hexagonal Th2Mn12P7 (No. 174)
functional: r2SCAN
largest atom-resolved magnetic moment: 3.77 μB
net magnetization: 0.00 T
modulus of the electron spin polarization P(E_F): 0.00 %
ferromagnetic stabilization energy relative to the lowest competing magnetic order: -123 meV per magnetic atom

monoclinic Cu8Mg4Ge4Te15Cl (No. 8)
functional: HSEsol
remark: the magnetic order is undecided
largest atom-resolved magnetic moment: 0.19 μB
net magnetization: 0.01 T

NiTiTeO6 (P42nm)
functional: HSE06
largest atom-resolved magnetic moment: 1.72 μB
net magnetization: 0.00 T
ferromagnetic stabilization energy relative to the lowest competing magnetic order: -4 meV per magnetic atom

orthorhombic KLi2FeO3 (No. 63)
functional: r2SCAN+U
largest atom-resolved magnetic moment: 3.65 μB
net magnetization: 0.00 T
ferromagnetic stabilization energy relative to the lowest competing magnetic order: -157 meV per magnetic atom

Rb3PbNb4(PO4)8 (Cm)
functional: HSE06
remark: the magnetic order is undecided
largest atom-resolved magnetic moment: 0.46 μB
net magnetization: 0.02 T

cubic Ti2NbSn (No. 225)
functional: r2SCAN
remark: the magnetic order is undecided
largest atom-resolved magnetic moment: 0.45 μB
net magnetization: 0.00 T
modulus of the electron spin polarization P(E_F): 0.00 %
ferromagnetic stabilization energy relative to the lowest competing magnetic order: -1 meV per magnetic atom

Ca3Mn2O7 (Cmc21)
functional: r2SCAN
largest atom-resolved magnetic moment: 2.40 μB
net magnetization: 0.00 T
ferromagnetic stabilization energy relative to the lowest competing magnetic order: -42 meV per magnetic atom

Bi7GeRu16O48 (P-31m)
functional: r2SCAN
largest atom-resolved magnetic moment: 1.30 μB
net magnetization: 0.00 T
modulus of the electron spin polarization P(E_F): 0.00 %
ferromagnetic stabilization energy relative to the lowest competing magnetic order: -61.9 meV per magnetic atom

monoclinic Bi16FeSn15O56 (No. 12)
functional: PBEsol
remark: the magnetic order is undecided
largest atom-resolved magnetic moment: 2.91 μB
net magnetization: 0.04 T

hexagonal Tm2Co3Si (No. 194)
functional: r2SCAN
remark: 4f moments left out
largest atom-resolved magnetic moment: 1.47 μB
net magnetization: 0.00 T
modulus of the electron spin polarization P(E_F): 0.00 %
ferromagnetic stabilization energy relative to the lowest competing magnetic order: -7 meV per magnetic atom

tetragonal Ba3Np2O7 (No. 139)
functional: r2SCAN
remark: the magnetic order is undecided
largest atom-resolved magnetic moment: 2.57 μB
net magnetization: 0.00 T

tetragonal V2SiO5 (No. 141)
functional: r2SCANh
largest atom-resolved magnetic moment: 1.48 μB
net magnetization: 0.00 T
ferromagnetic stabilization energy relative to the lowest competing magnetic order: -113 meV per magnetic atom

cubic Ca2Fe2O7 (No. 227)
functional: r2SCAN
largest atom-resolved magnetic moment: 2.38 μB
net magnetization: 0.58 T
modulus of the electron spin polarization P(E_F): 26 %
ferromagnetic stabilization energy relative to the lowest competing magnetic order: 7 meV per magnetic atom

Cr7RuN16 (P-6m2)
functional: r2SCAN
remark: the magnetic order is undecided
largest atom-resolved magnetic moment: 1.19 μB
net magnetization: 0.05 T
modulus of the electron spin polarization P(E_F): 1 %

Mn5Zn2Si (I4/mmm)
functional: r2SCAN
remark: the magnetic order is undecided
largest atom-resolved magnetic moment: 3.51 μB
net magnetization: 0.85 T
modulus of the electron spin polarization P(E_F): 31 %
ferromagnetic stabilization energy relative to the lowest competing magnetic order: -60 meV per magnetic atom

tetragonal Ni3Zn (No. 139)
functional: r2SCAN
largest atom-resolved magnetic moment: 0.72 μB
net magnetization: 0.41 T
modulus of the electron spin polarization P(E_F): 62 %
ferromagnetic stabilization energy relative to the lowest competing magnetic order: 36 meV per magnetic atom

monoclinic Bi2CuFeO6 (No. 14)
functional: r2SCAN+U
largest atom-resolved magnetic moment: 3.82 μB
net magnetization: 0.30 T
ferromagnetic stabilization energy relative to the lowest competing magnetic order: 96 meV per magnetic atom

orthorhombic Sr2RhO3 (No. 71)
functional: r2SCAN
largest atom-resolved magnetic moment: 0.44 μB
net magnetization: 0.00 T
ferromagnetic stabilization energy relative to the lowest competing magnetic order: -10 meV per magnetic atom

hcp Sc
functional: r2SCAN+rVV10
largest atom-resolved magnetic moment: 0.45 μB
net magnetization: 0.32 T
modulus of the electron spin polarization P(E_F): 16 %
ferromagnetic stabilization energy relative to the lowest competing magnetic order: 13.5 meV per magnetic atom

orthorhombic Ba8Sr2Au3RhO16 (No. 25)
functional: r2SCAN
remark: the magnetic order is undecided
largest atom-resolved magnetic moment: 1.00 μB
net magnetization: 0.05 T

Hg24Zn7PdSe32 (C2)
functional: r2SCAN
largest atom-resolved magnetic moment: 0.73 μB
net magnetization: 0.00 T
modulus of the electron spin polarization P(E_F): 0.00 %
ferromagnetic stabilization energy relative to the lowest competing magnetic order: -8 meV per magnetic atom

monoclinic Sr4V4O11 (No. 5)
functional: r2SCAN
largest atom-resolved magnetic moment: 1.40 μB
net magnetization: 0.00 T
ferromagnetic stabilization energy relative to the lowest competing magnetic order: -26 meV per magnetic atom

orthorhombic ScMnSi (No. 62)
functional: r2SCAN
largest atom-resolved magnetic moment: 3.36 μB
net magnetization: 0.00 T
modulus of the electron spin polarization P(E_F): 0.00 %

orthorhombic Hf4FeN2 (No. 63)
functional: r2SCAN
remark: the magnetic order is undecided
largest atom-resolved magnetic moment: 1.31 μB
net magnetization: 0.00 T
modulus of the electron spin polarization P(E_F): 0.00 %
ferromagnetic stabilization energy relative to the lowest competing magnetic order: -3 meV per magnetic atom